Computed values

HSE06 predicts that the Zr-vacancy pair (Zr_{Hf}–V_{Hf}) in monoclinic hafnium oxide (P21/c, No. 14) (remark: the host may rearrange around Zr_Hf–v_Hf(-1); the host may rearrange around v_Hf(-1)) has a binding energy (positive if they attract) (Zr_Hf(0) + v_Hf(-1) → Zr_Hf–v_Hf(-1)) of 0.09 eV.
r²SCAN+rVV10 with HSE06 band edges gives a H interstitial (H_{i}) in BiCuO2 (P21/m, No. 11) (in the growth that favours it most) a formation energy with Fermi level in mid gap of 0.62 eV.
r2SCAN gives a (101)-oriented surface of tetragonal tungsten bronze Ba3Nb5O15 (O (out of NbO2) termination above Nb (out of NbO2), 2 O (out of NbO2), BaO2, NbO (out of NbO2), BaNbO3 and NbO2) a surface energy of 1.0 J/m2.
r²SCAN+U+rVV10 predicts that Mn4SiO4(TeO3)Cl2 (P21/m, No. 11) has an energy of formation of -2.0 eV/atom.
r²SCAN on a learned potential's paths predicts that interstitial Cu diffusion in Cu4CdZnSn2S8 (P-42m, No. 111) (ion charge: 1, path: the easiest that leads in all three directions) has a migration barrier in all three directions of 0.20 eV.
r2SCAN gives a (31-2)-oriented surface of PtTi4S8 (C2/m, No. 12) (Pt termination above 2 S and, on the other side, 2 S termination above Ti, Ti, 2 S and 2 S) a mean surface energy of 0.38 J/m² and a mean tensile surface stress averaged over directions of 0.4 N/m.
r²SCAN with HSE06 band edges gives interstitial H in ZnTaO3F (P-1) a transition level above valence band (+1/-1) of 4.39 eV and a transition level below conduction band (+1/-1) of 1.59 eV.
DD-RSH-CAM gives a substitutional Na impurity at the Si site (Na_{Si}) in 3C-silicon carbide (F-43m, No. 216) (remark: further charges may be stable) a transition level above valence band (0/-1) of 1.91 eV, a transition level below conduction band (0/-1) of 0.54 eV, a transition level above valence band (-1/-2) of 2.19 eV and a transition level below conduction band (-1/-2) of 0.26 eV.